Simulation summary

Q: What does r2SCAN+D3(BJ) give for beta-V2O5 (space group P21/m)?
A: The mean distance from V to its nearest neighbour is 1.592 Å.